Simulation summary

crystal  symmetry  theory  remark  heat of formation [eV atom⁻¹]
PtNi2Cu  P-6m2  DFT-LDA  doubtful: it includes the strain energy of another functional's geometry  0.12
Ti₂P₂As₃Cl₃  Cm  DFT (r2SCAN)  doubtful: it includes the strain energy of another functional's geometry  -0.66
Ba3CaF8  Pm-3m  DFT-LDA  doubtful: it includes the strain energy of another functional's geometry  -4.09
HfWO5  Amm2  DFT (PBE)  -  -2.59
Ca₃GeS  Imma  DFT (r2SCAN)  -  -1.27
ordered In₀.₄Ga₀.₆P  R3m  PET-OMat-S (machine-learned potential)  -  -0.31
Ge2SbGaTe5  P3m1  optB86b-vdW  doubtful: it includes the strain energy of another functional's geometry  -0.12
GaAlNSb  P3m1  PW91  -  -0.03
PdNiGe₂  Pmc2₁  DFT (r2SCAN)  -  -0.33
ordered AgGaSe₁.₅Te₀.₅  P3m1  PET-MAD-S 1.6 (machine-learned potential)  doubtful: it includes the strain energy of another functional's geometry  -0.09
In₅C₃N  P6₃mc  PET-OMat-S (machine-learned potential)  -  0.78
Nb₆Fe₁₆Si₇  Fm-3m  DFT (PBE)  -  -0.44
Au₂AgSb  Amm2  optB86b-vdW  doubtful: it includes the strain energy of another functional's geometry  0.03
BSbO₄  I4₁/amd  DFT (PBEsol)  -  -1.72
NbSiC2  R3m  DFT (PBE)  -  0.10
MoRu₂Al  Fm-3m  DFT (PBE)  -  -0.30